DFT results

Compound  Space group  Functional  Energy relative to the Immm phase [meV per atom]
CaO2  Cmcm  RPA@r²SCAN  58.04